DFT results

* orthorhombic BiSc3O4Se2 (Amm2, No. 38): PBEsol hole mass (harmonic mean over directions) 0.671 m_e, highest zone-centre vibration of the computed cell 641.6 cm⁻¹
* (100) D022 vanadium trialuminide surface, 3.8 Å thick film: PBE density of states within about 0.2 eV of the Fermi level 1.248 states/eV per atom
* orthorhombic MoW2S3O6 (Cmmm, No. 65): PET-OMAD-S (machine-learned potential) bulk modulus 126 GPa
* cubic KNaSbNbO6 (F-43m, No. 216), neutral v(Na) defect, 40-atom host supercell: r²SCAN mean outward shift of the defect site's first shell of neighbours 0.057 Å, largest shift of a host atom 0.057 Å